Simulation summary

Within HSE06 hybrid DFT, SbSF [Pmc2₁, #26] is found to have a calculated direct gap E_g^dir of 2.63 eV.
Within r2SCAN meta-GGA, sodium hydrosulfide [R3m, #160] is found to have a cell volume per atom of 16.9 Å³/atom.